First-principles data

compound  symmetry  functional  result
SrPtGa3  I4mm  DFT (r2SCAN)  colour CIELAB (L*) 87; colour CIELAB (a*) -2; colour CIELAB (b*) 9; colour CIELAB (C*) 9
Lu5Ir4Ge10  P4/mbm  DFT (r2SCAN)  mean Bader charge (Lu) 1.70 e; mean Bader charge (Ir) -1.41 e; mean Bader charge (Ge) -0.29 e
SrCuSbS3  P21/m  DFT (r2SCAN)  electrons per atom (filled shells, Cu 3d) 9.8; band centre from the valence band top (filled shells, Cu 3d) -2.00 eV; electrons per atom (filled shells, Sb 5s) 2.0; band centre from the valence band top (filled shells, Sb 5s) -8.52 eV; electrons per atom (filled shells, Sb 5p) 2.2; electrons per atom (filled shells, S 3p) 5.0
Nb2Ni2GeSi  Pmc21  DFT (r2SCAN)  mean interband ε2 from 800 to 2500 nm 30
CaInSn2  P4/mmm  DFT (r2SCAN)  calculated band gap 0.00 eV
ZrPt2Cu2  C2/m  DFT (r2SCAN)  quadrupole coupling size (Cu) 4.40 MHz; highest NQR line (Cu) 2.42 MHz
CaAgO2  Cmmm  DFT (r2SCAN)  nearest neighbours (Ag–O) 2.12 Å; nearest neighbours (Ca–O) 2.37 Å
ZrTa2Ru3  P4/mmm  DFT (r2SCAN)  plasma frequency 3.86 eV; rms Fermi velocity 3.65 ×10⁵ m/s; resistivity times mean free path 14.2 ×10⁻¹⁶ Ω m²; lowest plasma frequency 2.83 eV; highest plasma frequency 4.29 eV; resistivity times mean free path along best axis 11.9 ×10⁻¹⁶ Ω m²
RbBaCrO4  Pnma  hybrid DFT (HSE06)  calculated least direct gap 2.15 eV
Ca5AuZn4  P4/mmm  DFT (r2SCAN)  mean Bader charge (Ca) 1.31 e; mean Bader charge (Au) -1.53 e; mean Bader charge (Zn) -1.26 e
AlTe  R-3m  r2SCAN+rVV10  electron density of states mass 1.4 m_e; effective density of conduction states at 300 K 4.2e+19 per cm³; distance to the next conduction band 0.44 eV; hole mass 0.40 m_e; hole density of states mass 0.66 m_e; effective density of valence states at 300 K 1.3e+19 per cm³
Na4ZnMnO6  C2  r2SCAN+U  volume 10.8 Å³ per atom